Computed values

[r2SCAN with HSE06 band edges] Lu/AlGaSb₂ (001) (remark: this method failed a lab check: a barrier's change between two contacts on one III–V crystal; this method failed a lab check: a barrier's change between two nitrides or other such compounds on Si or Ge): Schottky barrier to the conduction band = 0.18 eV, Schottky barrier to the valence band = 0.67 eV
[HSE06] tetragonal CuInTe₂ (110)/tetragonal InGaSb₂ (100) [zincblende (110)] heterojunction (remark: not checked against measurements): hole barrier from the film into the substrate = -0.35 eV, electron barrier from the substrate into the film = 0.37 eV